{"formula": "amorphous InGaZnO_x (In/Ga/Zn molar ratio 1/1/2)", "case": "Zn atom (bonded to 4 O; 2.56 Å from the defect) at interstitial H (charge +1; as a hydroxyl; nearest metals Zn at 2.6 Å, In at 2.6 Å, In at 2.8 Å, Zn at 2.8 Å and Ga at 3.0 Å)", "xc": "r2SCAN meta-GGA", "remark": "not checked against measurements; a learned potential made the glass; without the cell's charged background, about 0.2 eV higher per unit of positive charge; with the core hole its sign may differ", "initial-state Zn 1s binding-energy shift (relative to its element's mean in the defect-free film) [eV]": 0.16, "initial-state Zn 1s binding-energy shift (relative to the same atom without the defect) [eV]": 0.15}
{"formula": "HF-assisted hydrolysis of the Si–F bond in Si(OH)F2-F in aqueous solution", "case": "3 further explicit waters, etchant at 1 mol/L, an alternative to the lowest path found, associative path", "xc": "PBE0-D3(BJ)/SMD//B3LYP-D4", "remark": "this method missed its lab check", "Gibbs energy barrier at 25 °C (largest rise from the reactants or any minimum reached first) [kJ/mol]": 55.8}
{"formula": "OsO2Cl → OsO2 + Cl (gas phase)", "xc": "r²SCAN-D4//ωB97X-D3(BJ)", "remark": "not checked against measurements", "bond dissociation energy at 0 K [eV]": 4.24}
{"formula": "adsorbed acacH on Ru(10-11)", "case": "Hacac: acetylacetone (enol)", "xc": "rev-vdW-DF2", "remark": "this method missed its lab check on binding energies", "harmonic free energy of adsorption at 10 Pa (200 °C) [eV]": -0.65, "harmonic free energy of adsorption at 10 Pa (300 °C) [eV]": -0.33, "harmonic free energy of adsorption at 10 Pa (400 °C) [eV]": -0.02}